First-principles data

compound	case	functional	remark	result
freestanding Hf0.5Zr0.5O2 membrane with (010) faces and 6 cation layers, derived from the centrosymmetric Pbcn polymorph	indexed on a 4.9 × 5.7 × 5.2 Å cell, Hf and Zr in alternate planes, bare	HSE06 on r2SCAN+rVV10 geometries	not checked against measurements; it may have no barrier to the lower form; only metastable	γ_surf (mean of both faces) 1.32 J m⁻²; E_rel (reference: bulk monoclinic P21/c) 439.3 meV per cation; vacuum-level difference ΔE_vac between the two sides (absolute value) 0.31 eV
antipolar Pbca HfO2 (210) slab in vacuum (8 cation layers)	indexed on a 10.0 × 5.2 × 5.0 Å cell, with 6 H2O taken up on each face per 73 Å² cell	r2SCAN on r2SCAN+rVV10 geometries	the same calculation in r2SCAN+rVV10 missed its lab check	γ_surf (mean of both faces, relative to the crystal and free H2O at 0 K) -0.34 J m⁻²; binding energy per adsorbed H2O relative to the pristine film (negative for favorable binding) -1.624 eV
free-standing (01-11) film of 6 cation layers cut from hexagonal (P-3m1) La2O3	indexed on a 3.9 × 3.9 × 6.1 Å cell, 2×1 cell, with 1 × (O replaced by 2 Cl) on each face per 55 Å² cell	one-shot HSE06 on r2SCAN+rVV10 orbitals and geometries	not checked against measurements	γ_surf (mean of both faces, relative to the crystal and free HCl and H2O at 0 K) -0.26 J m⁻²; energy relative to the bulk hexagonal (P-3m1) phase and free HCl and H2O at 0 K -73.9 meV per cation; E_sub per substitution of 2 Cl for one O on the pristine slab, using HCl and producing H2O (negative when energetically favoured) -3.188 eV; ionisation potential shift relative to the clean slab (measured from the bulk valence band maximum, averaged over the two faces) 2.15 eV
a free-standing (112) film of 8 cation layers cut from tetragonal (P42/nmc) ZrO2	indexed on a 3.6 × 3.6 × 5.2 Å cell, with 1 × (O replaced by NH) on each face per 37 Å² cell	r2SCAN on r2SCAN+rVV10 geometries	not checked against measurements	γ_surf (mean of both faces, relative to the crystal and free NH3 and H2O at 0 K) 2.08 J m⁻²; formation energy relative to bulk monoclinic P21/c and gas-phase NH3 and H2O at 0 K 678.7 meV per cation